At the HSE06 on r2SCAN+rVV10 geometries level, ZrO2 in the centrosymmetric, antipolar orthorhombic Pbca structure (clamped to the polar phase's (001) plane at +1% biaxial strain, in its own lowest orientation) (remark: not checked against measurements) shows a calculated bandgap energy of 5.46 eV.

At the HSE06 on r2SCAN+rVV10 geometries level, antipolar orthorhombic (Pbca) HfO2 (clamped to the polar phase's (011) plane at -3% biaxial strain, in its own lowest orientation) (remark: not checked against measurements) shows a calculated bandgap energy of 6.10 eV.